Calculated properties

According to r2SCAN, an alpha-CsReO4(0 0 1) slab [I41/amd, #141] (film thickness 11.0 Å) has an E_vac − E_CBM of 3.20 eV.
At the PBE level, an As substitutional on Se (site 2 of 2) in a sheet of Al6Te2SSe3 (sublattice concentration 1/9) (remark: doubtful) shows an E_vac − E_CBM of 5.01 eV.
At the PBE+D3(BJ) level, an atomically thin sheet of BiSbTe3 [P21/m, #11] (2-layer) shows an E_vac − E_CBM of 4.33 eV.
Measurements on AlN (P63mc) find an electron affinity of 1.9 eV. According to rVV10, a wurtzite AlN(10-10) slab (film thickness 10.8 Å) has an E_vac − E_CBM of 3.25 eV.
As measured, HfO2 (phase not stated) has an electron affinity of 2.7 eV. At the rSCAN level, a polar orthorhombic HfO2(1 0 0) slab [Pca21, #29] (film thickness 5.2 Å) shows an E_vac − E_CBM of 3.21 eV.
At the PBE+D3(BJ) level, the (010) surface of GaAl2N3 [Imm2] (18.7 Å film) shows an E_vac − E_CBM of 3.25 eV.
According to PBEsol, an ordered Ga0.8Al0.2As(1 0 0) slab [I-4, #82] (film thickness 18.2 Å) has an E_vac − E_CBM of 3.57 eV.
According to revTPSS, an ordered Hg0.8Zn0.2Se(11-20) slab [R3m, #160] (film thickness 4.4 Å) has an E_vac − E_CBM of 4.14 eV.
At the PBE+D3(BJ) level, the (11-20) surface of Al3PAs2 [P3m1] (8.0 Å film) shows an E_vac − E_CBM of 4.25 eV.
When SnO2 (P42/mnm) is measured, the electron affinity is 5 eV. According to revPBE+D3(BJ), a rutile SnO2(0 0 1) slab (film thickness 6.5 Å) has an E_vac − E_CBM of 6.26 eV.
According to PBEsol, a cotunnite-type CaF2(0 0 1) slab (film thickness 3.5 Å) has an E_vac − E_CBM of 1.60 eV.
According to PBEsol, a sheet of TiPt2S2Se4 (remark: doubtful) has an E_vac − E_CBM of 4.93 eV.
As measured, CuGaSe2 (I-42d) has an electron affinity of 4 eV. According to PBE, a chalcopyrite CuGaSe2(1 1 0) slab (film thickness 6.0 Å) has an E_vac − E_CBM of 4.53 eV.
According to LDA, an atomically thin sheet of tetragonal BiOI [P4/nmm, #129] (2-layer) has an E_vac − E_CBM of 5.09 eV.
According to LDA, the (100) surface of HfSnO4 [Cmmm] (13.4 Å film) has an E_vac − E_CBM of 6.28 eV.
Experiment gives BaO (Fm-3m) an electron affinity of 0.57 eV. At the WC level, a NaCl-type BaO(0 0 1) slab (film thickness 13.7 Å) shows an E_vac − E_CBM of 0.47 eV.